DFT results

According to GGA-PBEsol, a neutral vacancy on the O sublattice in monoclinic sodium nickel oxide (36-atom cell) has a maximum host-atom displacement Δr<sub>max</sub> of 0.246 Å.
According to GGA-PBEsol, neutral Cu on the Zn site in CuZnO<sub>2</sub> (Pmma, orthorhombic) (32-atom cell) has a near-Fermi-level density of states (DOS, window half-width ≈ 0.4 eV) of 0.329 states/eV per atom.